Calculated properties

With transition-state theory on PBEsol, we obtain for a lone Pt adatom on stepped Ru(0001) at the B step (triangular microfacet) (remark: the same calculation in r2SCAN+rVV10 missed its lab check on barriers) a rate constant k(25 °C) per path for descent of the step by hopping of 36000 s⁻¹, a rate constant k(100 °C) per path for descent of the step by hopping of 1.2e+06 s⁻¹, a rate constant k(250 °C) per path for descent of the step by hopping of 6.3e+07 s⁻¹ and a rate constant k(400 °C) per path for descent of the step by hopping of 5.7e+08 s⁻¹.